- W2MoSi6 [C2/m]: GGA-PBE DOS within ~0.4 eV of EF 0.133 states/eV per atom
- Al4PAsSb2 [R3m], neutral As-on-P antisite, 32-atom cell: GGA-PBE average displacement of first-nearest-neighbor atoms away from the defect site 0.059 Å, maximum change in position of a host atom 0.060 Å
- monoclinic Al4P2AsSb [#6]: GGA-PBEsol directionally averaged hole effective mass (harmonic mean) 0.248 m_0, highest zone-center phonon frequency of the computed cell 416.6 cm-1
- monoclinic NiRuGe2 [#11]: GGA-PBEsol length of lattice vector a 5.667 Å, unit cell dimension b 3.105 Å, c lattice constant 6.319 Å, mass per unit volume 9.113 g/cm3, average nearest-neighbor distance ⟨dNN⟩ 2.395 Å, angle between the a and c axes of the conventional cell 90.40 °